Computed values

Lu-doped zinc-blende AlN (8.33% of cations replaced) (unstressed, disorder represented by a single Al$_{44}$Lu$_4$N$_{48}$ quasirandom cell) was studied in r2SCAN+rVV10 (remark: not checked against measurements), where its E − E$_{wz}$ equals 59.3 meV per formula unit.
zinc blende GaN co-doped with 4.17% Zn and 4.17% Hf on the cation sites (unstressed, disorder represented by a single Ga$_{44}$Zn$_2$Hf$_2$N$_{48}$ quasirandom cell) was studied in DFT (LDA) (remark: not checked against measurements), where its E − E$_{wz}$ equals 21.3 meV per formula unit.
Ge-doped zinc-blende GaN (18.8% of cation sites) with 6.25% compensating cation vacancies (unstressed, disorder represented by a single Ga$_{36}$Ge$_9$N$_{48}$ quasirandom cell) was studied in r2SCAN+rVV10 (remark: not checked against measurements), where its E − E$_{wz}$ equals 27.1 meV per formula unit.
zinc blende AlN with Ca on 12.5% of the cation sites and Hf on 12.5% of the cation sites (stress-free, one quasi-random Al36Ca6Hf6N48 cell) was studied in DFT (r2SCAN) (remark: not checked against measurements), where its E − E$_{wz}$ equals 74.5 meV per formula unit.
Within DFT (r2SCAN), layered hexagonal (held flat) AlN with Mg on 2.08% of the cation sites and O on 2.08% of the anion sites (stress-free, one quasi-random Al47MgN47O cell) (remark: not checked against measurements) is found to have an E − E$_{wz}$ of 216.0 meV per formula unit.
Within r2SCAN+rVV10, Ga$_{0.75}$Sc$_{0.25}$N, layered hexagonal, buckling suppressed by constraint, La dopant on 12.5% of cation sites (unstressed, disorder represented by a single Ga$_{30}$Sc$_{12}$La$_6$N$_{48}$ quasirandom cell) (remark: not checked against measurements) is found to have an E − E$_{wz}$ of 231.6 meV per formula unit.
zinc blende ZnO with Mg on 41.7% of the cation sites (stress-free, one quasi-random Zn28Mg20O48 cell) was studied in r2SCAN+rVV10 (remark: not checked against measurements), where its E − E$_{wz}$ equals 31.7 meV per formula unit.
rock salt-type GaN:Mg,Nb (25% Mg, 12.5% Nb, relative to all cations) (unstressed, disorder represented by a single Ga$_{30}$Mg$_{12}$Nb$_6$N$_{48}$ quasirandom cell) was studied in DFT (r2SCAN) (remark: the same calculation in r2SCAN+rVV10 missed its lab check), where its E − E$_{wz}$ equals 439.8 meV per formula unit.
Mg/Ta co-substituted AlN in the layered hexagonal phase, kept flat, with cation-site fractions of 33.3% and 16.7%, respectively (unstressed, disorder represented by a single Al$_{24}$Mg$_{16}$Ta$_8$N$_{48}$ quasirandom cell) was studied in r2SCAN+rVV10 (remark: not checked against measurements), where its E − E$_{wz}$ equals -12.2 meV per formula unit.
B1-phase Ga$_{0.75}$Sc$_{0.25}$N with Gd occupying 4.17% of cation sites (unstressed, disorder represented by a single Ga$_{34}$Sc$_{12}$Gd$_2$N$_{48}$ quasirandom cell) was studied in HSE06 on r2SCAN+rVV10 geometries (remark: the same calculation in r2SCAN+rVV10 missed its lab check), where its E − E$_{wz}$ equals 522.9 meV per formula unit.
Within HSE06 on r2SCAN+rVV10 geometries, vacancy-compensated Si-doped rocksalt Al$_{0.75}$Sc$_{0.25}$N (Si on 6.25% and vacancies on 2.08% of all cation sites) (unstressed, disorder represented by a single Al$_{32}$Sc$_{12}$Si$_3$N$_{48}$ quasirandom cell) (remark: the same calculation in r2SCAN+rVV10 missed its lab check) is found to have an E − E$_{wz}$ of 185.7 meV per formula unit.
Al$_{0.67}$Sc$_{0.33}$N, layered hexagonal, buckling suppressed by constraint, Y dopant on 12.5% of cation sites (unstressed, disorder represented by a single Al$_{26}$Sc$_{16}$Y$_6$N$_{48}$ quasirandom cell) was studied in HSE06 on r2SCAN+rVV10 geometries (remark: not checked against measurements), where its E − E$_{wz}$ equals 89.8 meV per formula unit.
Within r2SCAN+rVV10, zinc blende Al0.83Sc0.17N with Lu on 12.5% of the cation sites (stress-free, one quasi-random Al34Sc8Lu6N48 cell) (remark: not checked against measurements) is found to have an E − E$_{wz}$ of 102.2 meV per formula unit.
Within r2SCAN+rVV10, Ca/Zr co-substituted AlN in the layered hexagonal phase, kept flat, with cation-site fractions of 12.5% and 12.5%, respectively (unstressed, disorder represented by a single Al$_{36}$Ca$_6$Zr$_6$N$_{48}$ quasirandom cell) (remark: not checked against measurements) is found to have an E − E$_{wz}$ of 168.5 meV per formula unit.
Within DFT (PBEsol), zinc blende GaN co-doped with 33.3% Mg and 16.7% Nb on the cation sites (unstressed, disorder represented by a single Ga$_{24}$Mg$_{16}$Nb$_8$N$_{48}$ quasirandom cell) (remark: not checked against measurements) is found to have an E − E$_{wz}$ of 52.4 meV per formula unit.
zinc blende GaN co-doped with 4.17% Ca and 4.17% Zr on the cation sites (unstressed, disorder represented by a single Ga$_{44}$Ca$_2$Zr$_2$N$_{48}$ quasirandom cell) was studied in DFT (r2SCAN) (remark: not checked against measurements), where its E − E$_{wz}$ equals 34.8 meV per formula unit.